DFT results

a-InGaZnO (In:Ga:Zn = 3:2:1), In atom (neighbours O at 2.16, 2.18, 2.19 and 2.25 Å; H at 1.78 Å; nearest metal Ga at 2.93 Å; 1.78 Å from the defect) at an O vacancy holding two H (charge 0; as two H on metals; the missing O was bonded to 2 In and 1 Zn; nearest metals In at 2.0 Å, Zn at 2.3 Å, In at 2.4 Å, Ga at 2.8 Å and Ga at 3.4 Å) by HSE06 on r²SCAN geometries (remark: such values missed their lab check, which had only other elements; a learned potential made the glass) => ¹¹⁵In quadrupolar coupling constant C_Q -296 MHz, electric-field-gradient (EFG) asymmetry η 0.38
low-density amorphous structure of InGaZnO$_4$ at 5.24 grams per cubic centimetre, O atom (bonded to 1 Ga and 3 Zn; 2.88 Å from the defect) at interstitial H (charge -1; as H on metal; nearest metals Zn at 1.7 Å, Zn at 1.8 Å, Zn at 3.5 Å, Ga at 3.6 Å and In at 3.7 Å) by r²SCAN (remark: not checked against measurements; a learned potential made the glass; usually not the lowest form at this charge; includes a lasting rearrangement of the glass; without the cell's charged background, about 0.2 eV higher per unit of positive charge; with the core hole its sign may differ) => O 1s BE shift (initial state only) vs. mean O BE of the defect-free film 0.14 eV, initial-state ΔBE(O 1s) vs. the same atom without the defect -0.26 eV
amorphous SiO$_2$ with a surface OH density of 4.1 nm⁻², etch step (*O)3SiF + H2O(g) + H2O(g) → (*O)2SiF(OH) + *OH + H2O(g) (H2O breaking the Si-O back bond, with a second H2O as the proton's relay), 1.45 nm² slab cell, reaction at the Si with starting bonds of 1.58 Å to F and 1.60, 1.61 and 1.63 Å to O, of which the 1.61 Å one is cleaved by HSE06-D3(BJ)//r²SCAN+rVV10 (remark: r2SCAN+rVV10 missed its lab check on barriers; a higher saddle may lie on the way; one patch of a glass that a learned potential made; one site of one small amorphous model; other bonds change too; the reference surface relaxed to a lower form; the surface is metastable, as it has a lower form) => forward barrier from the adsorbed state 0.90 eV, ΔE$_{TS}$ vs. isolated reactants -0.25 eV, activation energy of the reverse reaction starting from the adsorbed products 1.61 eV
In in place of one Mo atom in the top plane of the Mo(100) surface by rev-vdW-DF2 => perpendicular height of indium measured from the outermost atoms of the clean surface 0.50 Å, off-site relaxation distance of indium 0.54 Å, minimum In–Mo interatomic distance 2.97 Å, AIM atomic charge q_In -0.06 e, largest host-lattice atomic displacement u$_{max}$ 0.23 Å
a-InGaZnO (In:Ga:Zn = 5:1:6), Zn atom (bonded to 4 O; 2.97 Å from the defect) at interstitial H (charge +1; as a hydroxyl; nearest metals Zn at 2.4 Å, Zn at 2.6 Å, In at 2.7 Å, In at 2.9 Å and Zn at 3.0 Å) by r²SCAN (remark: not checked against measurements; a learned potential made the glass; without the cell's charged background, about 0.2 eV higher per unit of positive charge; with the core hole its sign may differ) => Zn 1s BE shift (initial state only) vs. mean Zn BE of the defect-free film 0.09 eV, initial-state ΔBE(Zn 1s) vs. the same atom without the defect 0.01 eV
tantalum(IV) carbide (Fm-3m), Ge dopant on a C site (GeC), chemical-potential range limited by precipitation of the pure elements or by vacancies forming spontaneously, without other compounds as competing phases by PBEsol on r²SCAN geometries (remark: not checked against measurements) => defect formation energy of dissolved Ge, Ta-rich chemical potentials, bulk Ge reference 3.86 eV, defect formation energy of dissolved Ge, C-rich chemical potentials, bulk Ge reference 4.29 eV
sapphire (aluminum(III) oxide), Se dopant on an O site (SeO), net spin moment: 0 μB for charge +6, 1 μB for charge +5 by r²SCAN (remark: it has rearranged away from the named sites; an unsure charge correction; one charge would lose its carrier to a band; such values missed their lab check) => E$_{rel}$ (q = +6, from the q = +5 geometry) 0.93 eV, Huang–Rhys factor for lattice relaxation after the charge-state change +5 → +6, evaluated in charge state +6 22, accepting-mode phonon energy ħΩ for charge state +6, along the +6/+5 configuration coordinate 29 meV, E$_{rel}$ (q = +5, from the q = +6 geometry) 1.57 eV, Huang–Rhys factor for lattice relaxation after the charge-state change +6 → +5, evaluated in charge state +5 36, accepting-mode phonon energy ħΩ for charge state +5, along the +6/+5 configuration coordinate 36 meV
dissociative ionization of gaseous ZrF(NH$_2$) into Zr(NH$_2$) + F⁺ + 2 e⁻ by electron impact by ωB97M-V//ωB97X-D3(BJ) (remark: not checked against measurements; a ground state's spin is unsure) => 0 K thermochemical threshold energy 24.02 eV
reaction Ir(MeCp)* + H* → Ir* + MeCpH* on Ir(111), MeCpH: 1-methylcyclopentadiene by harmonic transition-state theory on RPBE//rev-vdW-DF2 (remark: the saddle is only one stage's, and another may be higher; a much lower path may exist; DFT didn't follow the whole path) => log10 of the forward rate coefficient in s⁻¹ per surface site at 200 °C, for unit coverages of the reactants -14.3, log10 of the forward rate coefficient in s⁻¹ per surface site at 300 °C, for unit coverages of the reactants -9.9, log10 of the forward rate coefficient in s⁻¹ per surface site at 400 °C, for unit coverages of the reactants -6.8, log10 of the reverse reaction rate per site in s⁻¹ at unit coverages and 300 °C 7.8
adlayer of MeCp on Hf/N-terminated HfN(100), slab area 1.54 × 10⁻¹⁴ cm² per cell by rev-vdW-DF2 (remark: the program warned about an electronic state) => WF at 3.9 per nm² 3.87 eV, mean Bader charge per adsorbate at 3.9 per nm² -0.62 e, WF at 4.5 per nm² 3.98 eV, mean Bader charge per adsorbate at 4.5 per nm² -0.59 e
Si (Fd-3m), Al on Si's site at the extrinsic stacking fault on (111), charge 0, with its carrier, as in a heavily doped crystal, relative to its site in the bulk by r²SCAN (VASP) (remark: not checked against measurements) => site energy at 1.2 Å from the fault center (cubic stacking) -0.084 eV, relative energy of the site with local hexagonal stacking at a distance of 2.0 Å from the middle of the fault -0.087 eV, relative energy of the site with local hexagonal stacking at a distance of 4.3 Å from the middle of the fault -0.079 eV, site energy at 5.1 Å from the fault center (cubic stacking) -0.069 eV, site energy at 13.8 Å from the fault center (cubic stacking) 0.000 eV
oxidation of the Si-Si bond in the silicon cluster model Si(OH)F$_2$-SiH$_3$ by H$_2$O$_2$ in aqueous solution, explicit solvation by 3 extra waters, 1 molar etchant, oxidation in more than one elementary step by ωB97M-V/SMD//B3LYP-D4 (remark: this method missed its lab check) => Gibbs free energy barrier at 25 °C (largest rise from the reactants or any preceding minimum) 75.8 kJ/mol, base-10 logarithm of the per-bond Eyring rate in s⁻¹ at 25 °C and an etchant concentration of 1 mol L⁻¹ -0.5, Eyring log(k$_2$/M⁻¹ s⁻¹) per bond at 25 °C and infinite dilution -0.5
B3 aluminium arsenide, O–H defect pair (O$_{As}$–H$_{i}$), lowest-energy configuration for each charge state by DD-r²SCAN (remark: not checked against measurements) => relaxation volume for q = +2, E$_F$ at the VBM 3.3 Å³, relaxation volume at charge +2, Fermi level at the bottom of the conduction band -2.6 Å³, min. slope of formation energy vs. (001) biaxial tensile strain across orientational variants of the defect, q = +2, E$_F$ = VBM -53 meV/%, largest (most positive) strain derivative of the formation energy among defect orientations, (001) biaxial tension, charge state +2, Fermi level at the valence band maximum 56 meV/%, dE_f/dε for uniaxial stress ∥ [110] (ε > 0 in tension, q = +2, E$_F$ = E$_{VBM}$, min. over orientations) -27 meV/%, maximum strain derivative of the defect formation energy over orientations, uniaxial tension along [110], charge state +2, Fermi level at the VBM 72 meV/%
Mn at the Σ27 (115)[1-10] symmetric tilt grain boundary in fcc Cu, 1.0 solute atoms/nm² by RPBE (remark: the same calculation in r2SCAN missed its lab check; may depend on the cell's size) => strongest-binding-site segregation energy, relative to the most stable site in bulk Cu (negative if bound) -0.19 eV
amorphous In-Ga-Zn oxide (In:Ga:Zn = 1:1:4), Zn atom (bonded to 3 O; to 4 O without the defect; 2.56 Å from the defect) at an O vacancy holding one H (charge +1; as H on metal; the missing O was bonded to 1 Ga and 3 Zn; nearest metals Ga at 1.7 Å, Zn at 1.9 Å, Zn at 2.5 Å, Zn at 2.6 Å and Zn at 3.2 Å) by r²SCAN (remark: such values missed their lab check; a learned potential made the glass; includes a lasting rearrangement of the glass) => ⁶⁷Zn quadrupole coupling C_Q (eQV_zz/h) 57.0 MHz, electric-field-gradient (EFG) asymmetry η 0.68
Si-terminated bare CoSi$_2$(111) surface (outermost trilayer Si-Co-Si), surface Si atom (bonded to 3 Co and 2 Si, and to O of the adsorbate; level with the adsorbate-free surface's top heavy atom; one of 2 alike) beside intact adsorbed Si(OEt)4, θ = 0.91 nm⁻² by PBEsol ΔSCF on r²SCAN+rVV10 geometries (remark: its lab check passed, but had no case like this) => Si 2p3/2 core-level binding energy (CLBE, Fermi-level reference, aligned to one measured peak) 99.86 eV, Si 2p3/2 binding energy shift relative to the substrate peak 0.28 eV
aqueous [Fe(C6H5O7)(H2O)3], octahedral, sextet, ligand bound by 1 alcohol O and 2 carboxyl O, protonated at carboxyl O; ligand, in any protonation state: citrate by B3LYP-D4/C-PCM with no outer waters => bond length from Fe to the ligand's alcohol O 1.906 Å, d$_{min}$(Fe–O_carboxyl) 1.975 Å, length of the longest iron–carboxyl oxygen bond 2.012 Å, distance from Fe to the nearest coordinated water oxygen 2.114 Å, max. iron–water bond length r(Fe–O$_w$) 2.141 Å
B20 CoSi (P213), Co on Si's site by PBEsol (remark: not checked against measurements) => lowest principal value of the force dipole tensor (positive when it dilates the crystal) -0.1 eV, intermediate principal elastic dipole component (sign convention: positive = expansive) -0.1 eV, largest principal value of the elastic dipole tensor (positive for lattice expansion) 5.3 eV
gas-phase reaction Ti(OtBu)4 + H2 → TiH(OtBu)3 + tBuOH by transition-state theory on r²SCAN-D4//PBE0-D3(BJ) (remark: not checked against measurements; the saddle lies below the separated products) => common logarithm of the pseudo-unimolecular rate constant in s⁻¹ at 200 °C with the co-reactant at 100 Pa -12.5, common logarithm of the pseudo-unimolecular rate constant in s⁻¹ at 300 °C with the co-reactant at 100 Pa -9.7, common logarithm of the pseudo-unimolecular rate constant in s⁻¹ at 400 °C with the co-reactant at 100 Pa -7.7
gaseous CuO2, name: copper dioxide by ωB97M-V//ωB97X-D3(BJ) (remark: the doublet is spin-contaminated, so the true gap may differ much; a ground state's spin is unsure) => ΔE$_{el}$(quartet → doublet) 0.08 eV
dissociative electron ionisation of isolated TiF$_3$(OH) (products: TiF$_3$, OH⁺, 2 e⁻) by CCSD(T)//ωB97X-D3(BJ) (remark: not checked against measurements) => 0 K thermochemical threshold energy 17.58 eV
SiBCN glass (H atomic fraction 8%, model stoichiometry Si$_{28}$B$_{24}$N$_{54}$C$_8$H$_{10}$), reaction Si-N + HF → Si-F + H-N of one molecule with one Si-N bond, one site chosen for a low TS energy: bond length 1.8 Å, Si under attack bound to 3 N and 1 C, departing N bound to 3 Si at 100° and 107° from the bond by r²SCAN+rVV10 (remark: this method missed its lab check on reaction energies; the glass is a bond-switching model; this glass's gap and easiest reactions may be those of defects; the attacked bond doesn't fully break) => reaction energy relative to the gas-phase molecule and the pristine glass (negative = exothermic) -1.00 eV
monoclinic zirconium(IV) oxide, Cl–vacancy defect pair (ClO–VO), charge -2, spin 1/2, on the O site with 4 Zr at a mean 2.21 Å and the O site with 3 Zr at a mean 2.09 Å, about C1 symmetry, nucleus: Zr with 7 O at 2.06 to 2.25 Å, 3.44 Å from the atom with the most spin by HSE06 (remark: hardly checked against measurements for such a metal; much of the isotropic part may be the PAW potential's error; the isotropic part is numerically unsure by about 3 MHz; the orbital term is left out, and may be large; the isotropic part lacks core polarization) => smallest-magnitude principal value of the ⁹¹Zr hyperfine tensor -5.37 MHz, intermediate-magnitude principal value of the ⁹¹Zr hyperfine tensor -6.17 MHz, largest-magnitude principal value of the ⁹¹Zr hyperfine tensor -6.57 MHz
a-InGaZnO (In:Ga:Zn = 3:1:2), O atom (bonded to 1 In and 3 Zn; 2.64 Å from the defect) at interstitial H (charge -1; as H on metal; nearest metals Ga at 1.6 Å, In at 2.2 Å, Zn at 3.2 Å, Zn at 3.3 Å and Zn at 3.3 Å) by LAK on r²SCAN geometries (remark: such values missed their lab check; a learned potential made the glass; usually not the lowest form at this charge) => C_Q(¹⁷O) 2.23 MHz
P42/nmc tetragonal Hf$_{0.5}$Zr$_{0.5}$O$_2$ containing 6.25% silicon on the metal sites, fully relaxed Hf$_{15}$Zr$_{15}$Si$_2$O$_{64}$ supercell, one special quasi-random structure by HSE06 on r²SCAN+rVV10 geometries (remark: the same calculation in r2SCAN+rVV10 missed its lab check; the tetragonal cell is distorted, and is tetragonal only on average) => energy relative to the polar orthorhombic Pca2_1 phase -19.6 meV per formula unit
an O vacancy with added 2 H near the interface of amorphous Al2O3 on amorphous InGa3Zn2O8, 2.6 Å into the amorphous InGa3Zn2O8 from interface 1 by r²SCAN (remark: one site in one model; the glass itself may hold the carrier; the passivant doesn't stay bonded at the defect; includes a wider rearrangement of the stack; an unsure charge correction; its depth differs with its charge; the same calculation in HSE06 missed its lab check) => +4/+2 trap level above the valence band edge of amorphous InGa$_3$Zn$_2$O$_8$ 1.62 eV
amorphous InZnO_x (In/Zn = 1/1), O atom (bonded to 2 In and 2 Zn; 3.40 Å from the defect) at interstitial H (charge +1; as a hydroxyl; nearest metals Zn at 2.4 Å, Zn at 2.6 Å, In at 2.6 Å, In at 2.8 Å and In at 3.0 Å) by LAK on r²SCAN geometries (remark: such values missed their lab check; a learned potential made the glass) => C_Q(¹⁷O) 2.38 MHz
gaseous SrBr2, name: strontium dibromide by ωB97X-D3(BJ) => ZPE 0.028 eV
the gas-phase dissociative electron attachment e⁻ + Mg(NH2)(NEtMe) → Mg(NEtMe) + NH2⁻ by PBE0-D3(BJ)//ωB97X-D3(BJ) (remark: not checked against measurements) => 0 K thermochemical threshold energy 2.86 eV
amorphous In2O3, O atom (bonded to 3 In at 2.08 to 2.19 Å), defect-free, quenched sample 2 by r²SCAN with semicore states (remark: such values missed their lab check; a learned potential made the glass) => C_Q(¹⁷O) 5.95 MHz
rutile tin(IV) oxide (P4$_2$/mnm), Ir dopant on a Sn site (IrSn) by DD-RSH-CAM => zero-phonon line (ZPL) for hole capture at q = 0 2.46 eV, relaxation energy for hole capture in charge state 0 0.71 eV, mean phonon energy E$_{ph}$ for capture of a hole by the 0 charge state 82 meV, HR factor S, lower limit (h⁺ capture, charge state 0) 8.7, classical energy barrier for hole capture by multiphonon emission at charge 0 1.07 eV, photoluminescence peak energy for radiative recombination of a valence-band hole with the defect in charge state 0 1.74 eV
aqueous scission of the indium–oxygen bond in InF$_2$(H$_2$O)-OIn(OH)$_2$(H$_2$O) (a molecular model for In$_2$O$_3$) by HF in the presence of H$_3$O⁺, extra explicit H2O: 3, etchant: 1 mol/L, preassociated, pathway: metal binds incoming ligand first by ωB97M-V/C-PCM//B3LYP-D4 (remark: this method missed its lab check; in ωB97M-V/SMD it lies below a neighboring minimum, so is no barrier from that side; includes the metal's uptake of water; the metal may hold too few waters; forms with a further bridge, which can be much lower, were left out) => ΔG‡(TS2) with respect to the separated reactants for In–O bond scission at 25 °C -124.3 kJ/mol